DFT results

formula; space group; case; method; result
HfGeTe; P4/nmm; (001) surface, top layer Te, then Hf; r²SCAN; "cleavage energy 7.8 meV/Å²; tensile surface stress averaged over directions 0.1 N/m"
Ir2SnS5; P2/m; (001) surface, top layer S, then Sn; r2SCAN+rVV10; "cleavage energy 19.6 meV/Å²; tensile surface stress averaged over directions 0.2 N/m"
AlAgP2S6; C2; (001) surface, top layer 3 S, then P; r2SCAN+rVV10; "cleavage energy 17.8 meV/Å²; tensile surface stress averaged over directions 0.0 N/m"
AlCl3; C2/m; (001) surface, top layer 3 Cl, then 2 Al; r2SCAN+rVV10; "cleavage energy 13.1 meV/Å²; tensile surface stress averaged over directions 0.0 N/m"
In3Te4; R-3m; (0001) surface, ending in Te over In; r2SCAN+rVV10; "cleavage energy 17.9 meV/Å²; tensile surface stress averaged over directions 0.2 N/m"
NbCrSe5; P21/m; (100) surface, top layer Se, then Se and Se; r2SCAN+rVV10; "cleavage energy 28.9 meV/Å²; tensile surface stress averaged over directions 0.4 N/m"
monoclinic GeP; C2/m; (20-1) surface, top layer P, then 2 P; r2SCAN+rVV10; "cleavage energy 20.5 meV/Å²; tensile surface stress averaged over directions 0.4 N/m"
C6H8Ag2N4O6S; P-1; (100) surface, top layer H, then O (out of HO), H (out of HO) and O; r2SCAN+rVV10; "cleavage energy 36.9 meV/Å²; empty surface states below conduction bottom 0.17 eV; tensile surface stress averaged over directions 0.1 N/m"